r²SCAN+U gives Ba3Fe3NbSi2O14 (space group P321) an average on-site force constant of Ba of 100 N/m, an average on-site force constant of Fe of 325 N/m, an average on-site force constant of Nb of 404 N/m, an average on-site force constant of Si of 711 N/m and an average on-site force constant of O of 240 N/m.